DD-PBE0 predicts that Li2Ti7Nb6O30 (lithium titanium niobium oxide) in P3 (ε_[1-100] = -3%, uniaxial) has a calculated lowest direct bandgap of 4.162 eV.